Ta at the Σ3 (112)[1-10] symmetric tilt grain boundary of bcc W, most open W substitutional site, solute coverage 1/0.74 nm⁻² by r2SCAN (remark: this method missed its lab check) => segregation energy from substitutional solution in bulk tungsten (negative when the solute is bound) 0.02 eV